Simulation summary

According to DFT-r2SCAN, an O vacancy near the interface of nitrided SiO2 on Si(001) (0.1 Å into the amorphous SiO2 from interface 1, at a site bonded to 2 Si) (remark: one site in one model; shallow levels aren't counted) has a stable defect charge state q from VBM to CBM of Si of 0.00 e. According to HISS, Si on Hf's site near the interface of HfO2 on Si(001) (3.1 Å into the amorphous HfO2 from interface 1, the upper (001) face of Si against HfO2, at a site bonded to 6 O) (remark: one site in one model; shallow levels aren't counted) has a stable defect charge state q from VBM to CBM of Si of 0.00 e. According to TASK, V_O near an interface of the Al-doped HfO2/SiO2/Si(001) stack (0.5 Å into the amorphous SiO2 from interface 2, the first interface of SiO2 with HfO2) (remark: one site in one model; shallow levels aren't counted) has a stable defect charge state q from VBM to CBM of Si of 0.00 e. At the DFT-r2SCAN level, an O vacancy near the interface of Hf0.5Zr0.5O2/SiO2 on Si(001) (2.7 Å into the amorphous SiO2 from interface 2, the first interface of SiO2 with Hf0.5Zr0.5O2, at a site bonded to 2 Si) (remark: one site in one model; shallow levels aren't counted) shows a stable defect charge state q from VBM to CBM of Si of 0.00 e.